Calculated properties

1. rhombohedral Hf4Mo3 [R-3m], in the unit cell of Nb4Mo3: r²SCAN+SOC density of states within about 0.2 eV of the Fermi level 1.160 states/eV per atom